Calculated properties

Crystal	Space group	Case	observed	Theory	Result
lithium vanadium chromium oxide Li2VCrO4	C2/m	-1.5% uniaxial strain along [001]	-	PBE	V/N 9 Å^3/atom
hexagonal Pd2Ge	P-62m	+1.5% biaxial strain in the (0001) plane	-	r2SCAN+rVV10	electronic DOS in a window of about ±0.2 eV centered on the Fermi energy 0.210 states/eV per atom
TiNbVN3	P-6m2	P-6m2 order with 14% unlike pairs	-	PET-OMat-S (machine-learned potential)	bulk modulus B 300 GPa
lonsdaleite (C)	P63/mmc	+2% biaxial strain in the (0001) plane, other dimensions held	unstrained C (diamond, Fd-3m): electron mass 0.386 m_e (single crystal, conductivity, time-resolved cyclotron resonance)	PBE	conduction-band effective mass 0.39 m0
Ga2S2Se	P-3m1	-	-	LDA	electronic DOS in a window of about ±0.2 eV centered on the Fermi energy 0.458 states/eV per atom
magnesium copper sulfide MgCu3S4	P4mm	at 8 GPa	-	PBE	lattice parameter along the a axis 6.230 angstrom; c 3.328 angstrom; mass density 4.412 g/cm3; mean nearest-neighbour distance 2.321 angstrom; d_min(S–first shell) 2.272 angstrom; longest center-to-vertex distance in the S coordination polyhedron 2.277 angstrom
lead titanium oxide PbTiO3	Amm2	-	-	PBE0	theoretical band-gap energy 4.1 eV
Ni3CoGeSi3	Pm	-	-	MACE-MPA-0 (machine-learned potential)	formation energy -0.5 eV atom⁻¹
potassium sodium chloride KNaCl2	P-3m1	-	-	rev-vdW-DF2	theoretical smallest direct gap 4.860 eV
lithium niobate-type ZnGeO3	-	-	-	rigid-ion Morse (force field)	V/N 9 Å^3/atom
B2 KI	-	-	KI (NaCl structure, Fm-3m): band gap 6.07 eV	PBEsol+SOC	theoretical band-gap energy 3.1 eV
BaSrTi2O6	R3m	+0.75% biaxial strain in the (0001) plane	-	PBEsol	lattice parameter along the a axis 5.627 angstrom; c 13.67 angstrom; mass density 5.538 g/cm3; mean nearest-neighbour distance 2.060 angstrom; d_min(Ba–first shell) 2.747 angstrom; longest center-to-vertex distance in the Ba coordination polyhedron 2.850 angstrom